Simulation summary

Calculations on the reaction O-H* + PH3 → O-PH2* + H2 on methylated amorphous SiO2 with 2.8 × 10¹⁴ Si-CH3/cm² and 1.4 × 10¹⁴ OH/cm² (SiOCH model) (at a gas pressure of 10 Pa, in a 1.45 nm² simulation cell) with transition-state theory on ωB97M-V//r2SCAN+rVV10 (remark: not checked against measurements; one patch of a glass that a learned potential made; the slab may have a lower form) yield a log10 of the rate constant of desorption of the gaseous product in s⁻¹ (250 °C) of 12.4.